Computed values

decomposition of SiH3Cl* to SiH3* + Cl* over silicon-terminated tetragonal WSi2(112) with preadsorbed fluorine (16.9 atoms/nm²), A = 1.24 nm² by harmonic transition-state theory on optB88-vdW//rev-vdW-DF2 (remark: the same calculation in rev-vdW-DF2 missed its lab check on clean surfaces' barriers; the surface itself rearranges; the layer has a lower arrangement that the search missed; the layer rearranges into a higher form than its reference, and a lower one may exist; may include a further rebuilding of the surface) => log10 of the forward rate constant in s⁻¹ (200 °C) -31.8, log10 of the forward rate constant in s⁻¹ (300 °C) -24.3, log10 of the forward rate constant in s⁻¹ (400 °C) -19.0
fluorine loss from adsorbed SiCl3F (SiCl3F* → SiCl3* + F*) on the Si/Ti-terminated C54-TiSi2(131) slab with bulk axes a < b < c by harmonic transition-state theory on r²SCAN+rVV10//rev-vdW-DF2 (remark: the same calculation in rev-vdW-DF2 missed its lab check on barriers; the path may rise further; only an estimate, as no saddle converged; further bonds break past the saddle) => log10 of the forward rate constant in s⁻¹ (200 °C) 10.9, log10 of the forward rate constant in s⁻¹ (300 °C) 11.1, log10 of the forward rate constant in s⁻¹ (400 °C) 11.3, log10 of the backward rate constant in s⁻¹ (300 °C, per site at unit coverages) -5.9, log10 of the reaction probability per collision from the gas (300 °C) 0.0
elementary step Ni(cyclo[C(CHCH3)CHCHCHCH])* → Ni* + cyclo[C(CHCH3)CHCHCHCH]* over Ni2Al3(10-11) with Al termination by harmonic transition-state theory on rev-vdW-DF2 (remark: this method missed its lab check on barriers; the surface itself rearranges) => log10 of the forward rate constant in s⁻¹ (200 °C) -0.7, log10 of the forward rate constant in s⁻¹ (300 °C) 1.7, log10 of the forward rate constant in s⁻¹ (400 °C) 3.3
dissociation of adsorbed Rh(cyclo[C(CH2)CHCHCHCH]) into Rh* and cyclo[C(CH2)CHCHCHCH]* on Rh(100) by harmonic transition-state theory on RPBE//rev-vdW-DF2 (remark: an adsorbate's ring lies on the surface, and has nearly left its metal) => log10 of the forward rate constant in s⁻¹ (200 °C) 4.5, log10 of the forward rate constant in s⁻¹ (300 °C) 5.9, log10 of the forward rate constant in s⁻¹ (400 °C) 6.9
the reaction Co(CO)3(NO)* → Co(CO)2(NO)* + CO* on Co/Si-terminated CoSi(100) precovered with 4.3 I per nm², 1.17 nm² cell by harmonic transition-state theory on optB88-vdW//rev-vdW-DF2 (remark: the same calculation in rev-vdW-DF2 missed its lab check on clean surfaces' barriers; the surface itself rearranges; an adsorbed state may be short-lived; the barrier may be far too high, as the top wasn't joined to the reactant; no saddle, as the path falls straight to the products; may be too fast, as any rise to the separated fragments isn't counted) => log10 of the forward rate constant in s⁻¹ (200 °C) 4.9, log10 of the forward rate constant in s⁻¹ (300 °C) 6.2, log10 of the forward rate constant in s⁻¹ (400 °C) 7.2
the reaction Ir(MeCp)(cod)* + H* → Ir(cod)* + MeCpH* on Ir(100), MeCpH: 1-methylcyclopentadiene, cod: 1,5-cyclooctadiene by harmonic transition-state theory on rev-vdW-DF2 (remark: this method missed its lab check on barriers; the path may rise further; only an estimate, as no saddle converged) => log10 of the forward rate constant in s⁻¹ (200 °C, per site at unit coverages) 11.2, log10 of the forward rate constant in s⁻¹ (300 °C, per site at unit coverages) 11.3, log10 of the forward rate constant in s⁻¹ (400 °C, per site at unit coverages) 11.4, log10 of the backward rate constant in s⁻¹ (300 °C, per site at unit coverages) -16.1
Hf(N(CH3)2)4(NH2)* → Hf(N(CH3)2)4* + NH2* on Hf/N-terminated HfN(100) by harmonic transition-state theory on rev-vdW-DF2 (remark: this method missed its lab check on barriers) => log10 of the forward rate constant in s⁻¹ (200 °C) 2.4, log10 of the forward rate constant in s⁻¹ (300 °C) 4.3, log10 of the forward rate constant in s⁻¹ (400 °C) 5.7, log10 of the backward rate constant in s⁻¹ (300 °C, per site at unit coverages) 8.9
step Si(CH3)3* → Si(CH3)2* + CH3* on the (001) surface of η2-CuAl (b < c < a) with Al/Cu termination by harmonic transition-state theory on optB88-vdW//rev-vdW-DF2 (remark: the same calculation in rev-vdW-DF2 missed its lab check on barriers) => log10 of the forward rate constant in s⁻¹ (200 °C) 3.0, log10 of the forward rate constant in s⁻¹ (300 °C) 4.7, log10 of the forward rate constant in s⁻¹ (400 °C) 5.9, log10 of the backward rate constant in s⁻¹ (300 °C, per site at unit coverages) 3.2
surface reaction CH3N(C)CH2CN(CH)CH3_ads → CH3N(C)CH2CNCH3_ads + CH_ads over Co(0001) by harmonic transition-state theory on r²SCAN+rVV10//rev-vdW-DF2 (remark: the same calculation in rev-vdW-DF2 missed its lab check on barriers; its magnetic state may differ from rev-vdW-DF2's) => log10 of the forward rate constant in s⁻¹ (200 °C) 5.2, log10 of the forward rate constant in s⁻¹ (300 °C) 6.6, log10 of the forward rate constant in s⁻¹ (400 °C) 7.6, log10 of the backward rate constant in s⁻¹ (300 °C, per site at unit coverages) -1.9
the reaction SiH2Cl2* → SiH2Cl* + Cl* on Si-terminated CoSi2(111) precovered with 2.7 Me-amd per nm², 1.49 nm² cell, Me-amd: N,N'-dimethylacetamidinate by harmonic transition-state theory on rev-vdW-DF2 (remark: this method missed its lab check on clean surfaces' barriers; the layer has a lower arrangement that the search missed; the barrier may be too low, as DFT didn't follow the whole path) => log10 of the forward rate constant in s⁻¹ (200 °C) 10.3, log10 of the forward rate constant in s⁻¹ (300 °C) 10.6, log10 of the forward rate constant in s⁻¹ (400 °C) 10.8
the reaction Cu(hfac)(cod)* → Cu(cyclo[CH2CH2CHCHCH2CHCHCH])(hfac)* + H* on Al-terminated θ-CuAl2(001) precovered with 1.6 hfac per nm², 1.83 nm² cell, cod: 1,5-cyclooctadiene, hfac: hexafluoroacetylacetonate by harmonic transition-state theory on r²SCAN+rVV10//rev-vdW-DF2 (remark: the same calculation in rev-vdW-DF2 missed its lab check on clean surfaces' barriers; the surface itself rearranges; the layer rearranges into a higher form than its reference, and a lower one may exist; an adsorbed state may be short-lived; it may split as it lands; the barrier may be far too high, as the path may not begin at the reactant's lowest pose; the barrier may be too low, as DFT didn't follow the whole path; may be too fast, as any rise to the separated fragments isn't counted) => log10 of the forward rate constant in s⁻¹ (200 °C) -7.4, log10 of the forward rate constant in s⁻¹ (300 °C) -3.7, log10 of the forward rate constant in s⁻¹ (400 °C) -1.1
SiH3N(CH3)2* → SiH2N(CH3)2* + H* on Ni/Si-terminated NiSi(111) with 3.5 preadsorbed N(CH3)2 per nm², A = 1.16 nm² by harmonic transition-state theory on r²SCAN+rVV10//rev-vdW-DF2 (remark: the same calculation in rev-vdW-DF2 missed its lab check on clean surfaces' barriers; an adsorbed state may be short-lived; the barrier may be far too high, as the path may not begin at the reactant's lowest pose; getting through the layer probably has a higher barrier; may be too fast, as any rise to the separated fragments isn't counted) => log10 of the forward rate constant in s⁻¹ (200 °C) 8.9, log10 of the forward rate constant in s⁻¹ (300 °C) 9.3, log10 of the forward rate constant in s⁻¹ (400 °C) 9.5
CH3CH(CH3)OH* → CH3CH(CH2)OH* + H* on ethylbenzene-precovered Ru(0001) (1.3 molecules/nm²), 1.59 nm² cell, PhEt: ethylbenzene by harmonic transition-state theory on rev-vdW-DF2 (remark: this method missed its lab check on clean surfaces' barriers; may be too fast, as any rise to the separated fragments isn't counted) => log10 of the forward rate constant in s⁻¹ (200 °C) 6.1, log10 of the forward rate constant in s⁻¹ (300 °C) 7.2, log10 of the forward rate constant in s⁻¹ (400 °C) 8.0
CCHCHCHC* → CCHCHCC* + H* on the Si-terminated Mo5Si3(110) surface by harmonic transition-state theory on RPBE//rev-vdW-DF2 (remark: the barrier may be too low, as DFT didn't follow the whole path; a much lower path may exist) => log10 of the forward rate constant in s⁻¹ (200 °C) 0.1, log10 of the forward rate constant in s⁻¹ (300 °C) 2.6, log10 of the forward rate constant in s⁻¹ (400 °C) 4.3, log10 of the backward rate constant in s⁻¹ (300 °C, per site at unit coverages) 5.0
AlI3* → AlI2* + I* on Al/Ni-terminated NiAl(110) with 3.2 preadsorbed CH2CHCH2 per nm², A = 0.94 nm² by harmonic transition-state theory on optB88-vdW//rev-vdW-DF2 (remark: the same calculation in rev-vdW-DF2 missed its lab check on clean surfaces' barriers; the layer rearranges into a higher form than its reference, and a lower one may exist; the surface itself rearranges; may be too fast, as any rise to the separated fragments isn't counted) => log10 of the forward rate constant in s⁻¹ (200 °C) 8.2, log10 of the forward rate constant in s⁻¹ (300 °C) 8.9, log10 of the forward rate constant in s⁻¹ (400 °C) 9.4
SiHCl3* → SiCl3* + H* on CsCl-type RuSi(110), Ru/Si termination, 6.2 CO per nm² precoverage, A = 0.97 nm² by harmonic transition-state theory on rev-vdW-DF2 (remark: this method missed its lab check on clean surfaces' barriers; DFT didn't follow the whole path; may be too fast, as any rise to the separated fragments isn't counted) => log10 of the forward rate constant in s⁻¹ (200 °C) 8.9, log10 of the forward rate constant in s⁻¹ (300 °C) 9.4, log10 of the forward rate constant in s⁻¹ (400 °C) 9.7, log10 of the reaction probability per collision from the gas (300 °C, if the layer doesn't block it) -2.7